DFT results

At the DD-r2SCAN level, C on O's site next to Ga on Hf's site in HfZrO4 (space group Pc) (an ordered alloy, in its lowest form at each charge) (remark: not checked against measurements) shows a lowest principal value of the elastic dipole (positive if it expands the crystal) (charge -3, Fermi level at the valence band top) of 5.1 eV, a middle principal value of the elastic dipole (positive if it expands the crystal) (charge -3, Fermi level at the valence band top) of 16.7 eV and a highest principal value of the elastic dipole (positive if it expands the crystal) (charge -3, Fermi level at the valence band top) of 22.2 eV.
According to GGA-PBEsol, a single Co adatom on Mo(110) with Cr in a quarter of its top layer (remark: not checked against measurements; the program warned about an electronic state; functionals disagree on its spin; the added element's arrangement is assumed) has a hopping diffusion barrier in the easiest direction of 0.805 eV and a barrier for exchange with a surface atom of 1.103 eV.
According to r2SCAN+rVV10, the band of the antisymmetric C-H stretch of CH2 bonded to C and Si (mixed with the C-H stretch of CH2 bonded to two C; one mode per cell) at the reacting site before the step O-H* + O-Si(nPr)Cl2* → (O)2Si(nPr)Cl* + HCl (earlier: Si(nPr)Cl3 binds at O-H and loses Cl as HCl) on amorphous SiO2 with 4.1 OH per nm² (1.5 nm² cell) (remark: one small patch, and a learned potential made the glass) has a mean length of the stretching bonds of 1.098 Å, a Cartesian force constant between the bond's two atoms (along the bond) of 29.1 eV/Å² and a share of the named motion in the band of 65 %.
At the rev-vdW-DF2 level, Rh(acac)(cod) adsorbed on Rh(211) precovered with 7.9 NH per nm² (1.78 nm² cell, acac: acetylacetonate, cod: 1,5-cyclooctadiene) shows a net Bader charge on the adsorbate of -0.05 e, a work function change on adsorption of -0.09 eV and a highest harmonic wavenumber of the adsorbate of 3072 cm-1.